Calculated properties

We ran vdW-DF-cx on O3W (space group Cmcm, #63) (+2.4% (010) biaxial strain) and found that its electron effective mass is 0.32 m_e. When unstrained O3W (P21/c) is measured, the electron mass is 0.9 m_e (298 K, approximate value).

We ran DFT-PBE on ordered Ge0.1Si0.9 (space group I-4, #82) (remark: doubtful) and found that its electron effective mass is 0.27 m_e.

When ordered Sn0.5Si0.5O2 (space group P2_1, #4) is calculated with DFT-PBE, the electron effective mass is 0.62 m_e.

We ran TASK on ClNPbZn (space group P3m1, #156) and found that its electron effective mass is 0.38 m_e.

When MgZnAl4O8 (space group Cm) (+1.5% biaxial strain in the (001) plane, other dimensions held) is calculated with DFT-r2SCAN, the electron effective mass is 0.37 m_e.

When Na2PbO2 (space group C2/c) is calculated with revPBE, the electron effective mass is 0.72 m_e.

We ran DFT-r2SCAN on a 2D slab of ordered Sn0.75Ge0.25S2 (uniaxial Δa/a_0 = +2%, with a the shortest lattice vector) and found that its electron effective mass is 0.41 m_e.

When H6Li2PbSr (space group P4/mmm, #123) is calculated with DFT-PBE, the electron effective mass is 0.30 m_e.